Compound; Symmetry; Case; Functional; Remark; Result
Ga₃Co₂; No. 164; (011̄2) slab; r2SCAN; -; surface energy 1.56 J/m2
In₂HgTe₂; No. 72; -; the RPA on formation and cohesion (on r2SCAN's orbitals); from fcc In; formation energy by the RPA -0.10 eV per atom
BeGeP2; I-42d; compare: mixture; LDA; -; "volume in LDA 16.85 Å³ per atom; formation energy in LDA -0.288 eV per atom"
ordered Hf₀.₂₅Ti₀.₇₅; No. 191; -; r2SCAN; -; "density 7.16 g/cm³; energy above competing phases 8 meV/atom; cohesive energy 5.11 eV/atom; states at Fermi level 0.61 per eV per atom"
CsYMnSe3; Cmcm; -; r2SCAN; -; calculated band gap 2.15 eV
Al₃Hf₂; No. 43; -; r2SCAN; -; volume 17.9 Å³/atom
AlTaO4; Pbcn; -; HSE06; -; calculated band gap 4.99 eV
ZrNF; No. 14; -; diffusion Monte Carlo on cohesion (with LDA's fixed nodes, against r2SCAN); -; correction by diffusion Monte Carlo to the cohesive energy 0.08 eV per atom
Cd₅Au₂Ca; No. 71; (103) slab; PBEsol; -; surface energy 0.68 J/m2
InGeTe₃; No. 162; -; HSE06; -; calculated band gap 1.05 eV
BeB₁₂C₂; No. 166; -; r2SCAN; -; "density 2.43 g/cm³; energy above competing phases 95 meV/atom; cohesive energy 6.26 eV/atom"
CeNa₂O₃; No. 15; -; r2SCAN; -; energy of formation -2.67 eV/atom
ordered TiGe₀.₇₅Si₀.₂₅; No. 11; -; r2SCAN; -; "density 5.81 g/cm³; energy above competing phases 32 meV/atom; cohesive energy 5.04 eV/atom; states at Fermi level 0.22 per eV per atom"
Al₃AgAs₂Te₂; No. 115; -; r2SCAN; -; "shear modulus 26 GPa; Young's modulus 67 GPa"
chalcopyrite AlLiTe₂; -; -; HSEsol; -; "calculated least direct gap 2.96 eV; density 4.11 g/cm³; energy above competing phases -55 meV/atom"
Cu₂Nb; No. 191; (112̄2) slab; r2SCAN; -; work function 4.30 eV
HgK₂GeTe₄; No. 121; -; r2SCAN+rVV10; -; bulk modulus 22 GPa
Cu₂Y₂O₅; No. 62; -; r2SCAN+U; -; net moment 0.00 μB/atom
Bi2MgSnO6; R3; -; r2SCAN; -; net moment 0.00 μB/atom
RuYLiH₆; No. 216; (110) slab; r2SCAN; -; ionization energy 5.31 eV
GaTi₆C₃; No. 11; -; r2SCAN; -; energy of formation -0.72 eV/atom
GaNbZr; No. 194; -; r2SCAN; -; "shear modulus 72 GPa; Young's modulus 186 GPa"
Sr3Cd2Sb4; C2/m; -; r2SCAN; -; "shear modulus 22 GPa; Young's modulus 54 GPa"
ordered AgI₁.₅Br₀.₅; No. 2; -; r2SCAN+rVV10; -; "density 6.02 g/cm³; cohesive energy 2.25 eV/atom"